DFT-r2SCAN gives an ordered alloy with B on 1 of 8 Al sites in AlN (P63mc) (wurtzite structure, neutral Al7BN8 cell of symmetry P3m1, in tension along [0001], other stresses relaxed) (remark: the structure may change to another form before the highest stress) a volume change (at 11.6% tensile strain) of 8.3 %, a volume change (at 12.8% tensile strain) of 9.4 %, a volume change (at 13.4% tensile strain) of 10.0 %, a volume change (at 13.8% tensile strain) of 10.3 % and a volume change (at 14.1% tensile strain) of 10.3 %.